Pb8Se3Te5 [P2/m], neutral Te vacancy (site 1 of 3), 32-atom cell, from the pure elements by r2SCAN (remark: doubtful) -> defect formation enthalpy ΔH<sub>f</sub> 2.43 eV
hexagonal lanthanum platinum palladium phosphide La<sub>2</sub>PtPdP<sub>2</sub> [P-6m2], neutral interstitial Ar atom, 24-atom cell, from the pure elements by SOGGA (remark: doubtful: it includes the strain energy of another functional's geometry) -> defect formation enthalpy ΔH<sub>f</sub> 4.60 eV
trigonal Ga<sub>2</sub>AlN<sub>2</sub>P [P3m1], neutral missing Ga atom (next to 1 N), 24-atom cell, from the pure elements by PBEsol -> defect formation enthalpy ΔH<sub>f</sub> 0.70 eV
tetragonal intermetallic IrRh<sub>2</sub>Al<sub>3</sub> [P4/mmm], neutral missing Ir atom, 24-atom cell, from the pure elements by optB88-vdW (remark: doubtful: it includes the strain energy of another functional's geometry) -> defect formation enthalpy ΔH<sub>f</sub> 1.61 eV